First-principles data

Co$_{4}$Pt$_{5}$ intermetallic [I4/mmm, #139]; SOGGA11; computed bandgap energy 0.00 eV